Simulation summary

An O atom (bonded to 1 In, 1 Ga and 1 Zn; 2.89 Å from the defect) (the lower in coupling of 2 such) at an O vacancy (charge 0; the missing O was bonded to 4 Zn; nearest metals Zn at 1.6 Å, Zn at 1.6 Å, Zn at 1.7 Å, Zn at 2.1 Å and Ga at 3.5 Å) in amorphous mixed oxide of indium, gallium and zinc in the atomic proportions 5:1:6 was studied in LAK on r2SCAN geometries (remark: such values missed their lab check; a learned potential made the glass), where its electric quadrupole coupling constant C_Q of the O-17 nucleus equals 3.65 MHz.
Within RPBE//rev-vdW-DF2, the reaction Ir(hfac)(CO)2(g) + 5 HCOOH(g) → Ir(s) + 2 CO2(g) + 10 CO(g) + 5/2 H2(g) + 6 HF(g) (hfac: hexafluoroacetylacetonate) (remark: this method missed its lab check, putting depositions too far uphill) is found to have a ΔE_elec of reaction of 4.96 eV, a Gibbs free energy of reaction at 200 °C and 1 bar partial pressure of each gas of -6.52 eV, a Gibbs free energy of reaction at 300 °C and 1 bar partial pressure of each gas of -8.62 eV and a Gibbs free energy of reaction at 400 °C and 1 bar partial pressure of each gas of -10.73 eV.
C on Hf's site near the interface of monoclinic HfO2(001) on amorphous SiO2 (0.4 Å into the monoclinic HfO2 from interface 2, at a site bonded to 7 O, Fermi level at the VBM of monoclinic HfO2, against graphite and hcp Hf) was studied in HISS (remark: one site in one model; includes a wider rearrangement of the stack; its depth differs with its charge; a hybrid's energy for a metal is a doubtful reference; not checked against measurements), where its ΔHf (q = -2) equals 18.61 eV.
Within r2SCAN+rVV10 on rev-vdW-DF2 geometries, an ordered monolayer of the thiol C11H24S (R-SH → RS* + H*, R = undecyl, H* on a surface anion) on adsorbate-free rutile-type TiO2(110) (remark: not checked against measurements; sensitive to the slab's thickness; a small difference, which magnifies errors; at one density or more, not every molecule is bonded to the surface; at one density or more, protons moved, so the layer isn't quite the equation's product) is found to have a reaction energy ΔEr per molecule inserted into the monolayer (from 3.49 to 5.23 molecules/nm², negative if downhill) of -1.0 eV.